DFT results

| formula | case | theory | remark | log₁₀ of the forward rate constant kf (s⁻¹) at 200 °C | log₁₀ of the forward rate constant kf (s⁻¹) at 300 °C | log₁₀ of the forward rate constant kf (s⁻¹) at 400 °C | log10 of the reverse rate coefficient in s⁻¹ per surface site at 300 °C, for unit coverages of the reacting species |
|---|---|---|---|---|---|---|---|
| loss of one H atom from adsorbed CH3CH2I to the Ru(0001) surface, leaving CH3CHI* and H*, at an iodine precoverage of 4.9 atoms per nm² | 1.02 nm² cell | harmonic transition-state theory on optB88-vdW//rev-vdW-DF2 | the same calculation in rev-vdW-DF2 missed its lab check on clean surfaces' barriers | 1.7 | 3.6 | 4.9 | 6.9 |